DFT results

We ran r2SCAN on Gd and Sr on each other's sites in SrGd2O4 (space group Pnma) (charge: 0) and found that its antisite pair formation energy (nearby sites) is 1.03 eV.